DFT results

InGaZnO4 (amorphous), O atom (bonded to 3 In and 1 Zn; to 2 In and 2 Zn without the defect; 2.27 Å from the defect) at an O vacancy (charge 0; the missing O was bonded to 2 In and 2 Zn; nearest metals In at 1.4 Å, Zn at 1.8 Å, In at 2.4 Å, Zn at 2.8 Å and In at 3.8 Å) / LAK on r2SCAN geometries (remark: such values missed their lab check; a learned potential made the glass) / ¹⁷O QCC (C_Q): -3.50 MHz
amorphous gallium zinc oxide with an atomic Ga:Zn ratio of 1:5, O atom (bonded to 4 Zn at 1.91 to 2.04 Å), defect-free, quenched sample 2 / r2SCAN with semicore states (remark: such values missed their lab check; a learned potential made the glass) / ¹⁷O QCC (C_Q): 2.10 MHz
amorphous In-Ga-Zn-O (In:Ga:Zn = 4:1:1), O atom (bonded to 2 In and 1 Ga; to 3 In and 1 Ga without the defect; 3.19 Å from the defect) at interstitial H (charge -1; as H on metal; nearest metals In at 1.8 Å, In at 2.5 Å, In at 2.9 Å, Zn at 3.3 Å and Zn at 3.5 Å) / HSE06 on r2SCAN geometries (remark: such values missed their lab check; a learned potential made the glass; usually not the lowest form at this charge; includes a lasting rearrangement of the glass) / ¹⁷O QCC (C_Q): 3.92 MHz
amorphous In-Ga-Zn-O (In:Ga:Zn = 1:3:2), O atom (bonded to 3 Ga; 3.93 Å from the defect) at interstitial H (charge +1; as a hydroxyl; nearest metals Zn at 2.5 Å, In at 2.5 Å, Ga at 2.5 Å, Zn at 2.6 Å and In at 2.7 Å) / r2SCAN (remark: such values missed their lab check; a learned potential made the glass) / ¹⁷O QCC (C_Q): 5.28 MHz / ηQ: 0.33
amorphous In-Ga-Zn-O (In:Ga:Zn = 1:3:6), O atom (bonded to 1 Ga and 3 Zn at 1.90 to 2.27 Å), defect-free, quenched sample 1 / LAK on r2SCAN geometries (remark: such values missed their lab check; a learned potential made the glass) / ¹⁷O QCC (C_Q): 2.27 MHz
Ga2O3 (amorphous), O atom (bonded to 3 Ga at 1.85 to 1.92 Å) (the higher in coupling of 2 such), defect-free, quenched sample 4 / r2SCAN with semicore states (remark: such values missed their lab check; a learned potential made the glass) / ¹⁷O QCC (C_Q): 6.41 MHz
amorphous indium gallium oxide with an atomic In:Ga ratio of 1:1, O atom (bonded to 3 In and 1 Ga; 3.61 Å from the defect) at interstitial H (charge -1; as H on metal; nearest metals Ga at 1.6 Å, In at 1.8 Å, Ga at 3.3 Å, In at 3.3 Å and In at 3.5 Å) / r2SCAN (remark: such values missed their lab check; a learned potential made the glass; usually not the lowest form at this charge; includes a lasting rearrangement of the glass) / ¹⁷O QCC (C_Q): 3.40 MHz / ηQ: 0.36
In2O3 (amorphous), O atom (bonded to 4 In; to 3 In without the defect; 3.98 Å from the defect) at interstitial H (charge -1; as a hydroxyl; nearest metals In at 2.6 Å, In at 2.6 Å, In at 2.8 Å, In at 2.9 Å and In at 3.0 Å) / LAK on r2SCAN geometries (remark: such values missed their lab check; a learned potential made the glass; it may ionize in a larger cell; metals trap two of the electrons, and in HSE06 such forms are almost never as stable as charge +1; includes a lasting rearrangement of the glass) / ¹⁷O QCC (C_Q): -2.76 MHz